{"formula": "Sb2STe2", "sg": "P2/m", "case": "-1% uniaxial strain along [010]", "xc": "PBEsol+D3", "calculated band gap E_g [eV]": 0.2}
{"formula": "AlNb2Mo", "sg": "#123", "xc": "PET-OMat-S (machine-learned potential)", "remark": "without LO-TO splitting", "highest Γ-point phonon frequency [cm-1]": 290}
{"formula": "ordered Hf2.5Zr0.5Se4", "sg": "#1", "case": "[001] axis strained uniaxially by +1%", "xc": "MVS", "calculated band gap E_g [eV]": 0.0}
{"formula": "HfPd7", "sg": "#225", "case": "P = 6 GPa", "xc": "r2SCAN", "unit-cell parameter a [Å]": 7.821, "calculated density [g cm⁻³]": 12.82, "mean distance to the closest neighbouring atom [Å]": 2.765, "distance from hafnium to the closest atom in its first coordination shell [Å]": 2.765, "d_max from Hf to its first coordination shell [Å]": 2.765, "volume strain ε_V [%]": -2.893}
{"formula": "Cd4PbS5", "sg": "R3m", "xc": "r2SCAN", "m_e* [m_0]": 0.26}
{"formula": "ZrTaNb6", "sg": "#38", "xc": "HSEsol", "calculated band gap E_g [eV]": 0.0}
{"formula": "Fe9Al2In", "sg": "#164", "xc": "PBEsol", "bulk modulus B_0 [GPa]": 181}
{"formula": "MnGa2Al6", "sg": "#189", "case": "+2% [0001] uniaxial strain, lateral dimensions fixed", "xc": "MACE-MPA-0 (machine-learned potential)", "energy difference ΔE with respect to the unstrained lattice [meV per atom]": 1.544, "uniaxial stress σ (positive in tension) [GPa]": 1.566}
{"formula": "Mn2Ir4InAl", "sg": "#123", "xc": "rVV10", "frequency of the lowest Γ-point optical mode (negative values denote imaginary frequencies) [cm-1]": 83.26}
{"formula": "C46H54Si2", "sg": "#2", "xc": "vdW-DF-cx", "calculated band gap E_g [eV]": 1.2}
{"formula": "Ir8Co", "sg": "#139", "xc": "PBEsol", "bulk modulus B_0 [GPa]": 375}
{"formula": "CO2", "sg": "Pbcn", "case": "at 2 GPa", "measured": "CO2 (solid, Pa-3) at ambient pressure: density 1.627 g/cm³ (143 K)", "xc": "HSE06+D3", "unit-cell parameter a [Å]": 4.589, "b-axis length [Å]": 6.061, "lattice parameter c [Å]": 5.633, "calculated density [g cm⁻³]": 1.866, "mean distance to the closest neighbouring atom [Å]": 1.161, "distance from carbon to the closest atom in its first coordination shell [Å]": 1.161}